With r2SCAN+rVV10, we obtain for amorphous Si2N2O with 1.7 NH2, 3.4 OH and 3.4 NH per nm², after adsorbing 3.4 HF per nm² (1.18 nm² cell) (remark: a rebuilt layer, which a real surface needn't reach; from a provisional projection; one patch of a glass that a learned potential made; the starting surface has a lower form) a bond-averaged F-Si ICOHP for added F atoms with Si coordination number 1 of -8.65 eV and an ICOBI-derived mean bond order of F–Si bonds formed by added F having 1 Si in the first coordination shell of 0.64.